First-principles data

[r2SCAN] LiBa₂AgAs₂ (#187): enthalpy of formation = -1.07 eV per atom
[r²SCAN+D3(BJ)] InGeO₃ (#162): enthalpy of formation = -1.69 eV per atom
[LDA] SrNiAuZn (#160) (remark: doubtful: it includes the strain energy of another functional's geometry): enthalpy of formation = -0.34 eV per atom
[HSE06] TiAgAl₅ (#123): enthalpy of formation = -0.12 eV per atom
[PBEsol] RbNiH (Cmcm): enthalpy of formation = 0.12 eV per atom
[r2SCAN] Cs₂SeS₂ (#36): enthalpy of formation = -1.01 eV per atom
[rev-vdW-DF2] CsAuC₂ (#123): enthalpy of formation = 0.15 eV per atom
[r2SCAN] TaPt6Sn (P4/mmm): enthalpy of formation = -0.55 eV per atom
[LDA] BaRu₂BP (#107): enthalpy of formation = -0.62 eV per atom
[r²SCAN+D3(BJ)] V3MoO6 (R3) (remark: doubtful): enthalpy of formation = -2.43 eV per atom
[TM] MgTiRhAl (#216): enthalpy of formation = -0.54 eV per atom
[LDA] Sc₂S₂Te (#71) (remark: doubtful: it includes the strain energy of another functional's geometry): enthalpy of formation = -1.78 eV per atom
[PET-OMAD-S (machine-learned potential)] Ti3ZnAl2 (Cmmm): enthalpy of formation = -0.34 eV per atom
[LDA] TaRh₂Al (#139) (remark: doubtful: it includes the strain energy of another functional's geometry): enthalpy of formation = -0.77 eV per atom
[r2SCAN] La₄NiAl₃ (#25): enthalpy of formation = -0.36 eV per atom
[vdW-DF-cx] HfSe₂Br₂ (#12) (remark: doubtful: it includes the strain energy of another functional's geometry): enthalpy of formation = -1.30 eV per atom